DFT results

Formula	Symmetry	Method	Formation energy [eV per atom]
C14H10ClNO2	P-1	r²SCAN+rVV10	-0.15
Ca2Pt4AgSn3	P-4m2	DFT (r2SCAN)	-0.71
Hf2Ti3Ga4	P2_1/c	DFT (r2SCAN)	-0.56
Ti3PdPt2ZnIn2	Amm2	DFT (r2SCAN)	-0.67
Ni2AlGe3	C222_1	DFT (r2SCAN)	-0.26
La2Pt4In3Ge	P-4m2	DFT (r2SCAN)	-0.87
CsLaCuO3	C2/m	DFT (r2SCAN)	-2.17
TlCuMnS3	P2_1/m	DFT (r2SCAN)	-0.58
Rb2KAlAs2	Ibam	r²SCAN+rVV10	-0.67
CsCu2AuS2	C2/m	r²SCAN+rVV10	-0.58
KInBrCl	P4mm	r²SCAN+rVV10	-1.46
PtRu2O6	P-3m1	DFT (r2SCAN)	-0.92
Li2CaIrCl8	P-1	r²SCAN+rVV10	-1.65
MgMnGaO4	P4_122	r²SCAN+U	-2.37
AlNSCl3	P21/c	r²SCAN+rVV10	-1.06
ScNiIn2	I4/mmm	DFT (r2SCAN)	-0.41
LaZn2Al2	P4/nmm	DFT (r2SCAN)	-0.48
Rb2As2P	Fmmm	r²SCAN+rVV10	-0.53
Y2Se5	Cmcm	r²SCAN+rVV10	-1.57
CsH5P2O6	C2/c	DFT (r2SCAN)	-1.58
CsAgTcCl6	P-31c	r²SCAN+rVV10	-1.27
Li3Fe2(PO4)3	P21/c	r²SCAN+U	-2.39
MnTaO4	P2/c	r²SCAN+U	-2.71
Sc2InP	R-3m	DFT (r2SCAN)	-1.06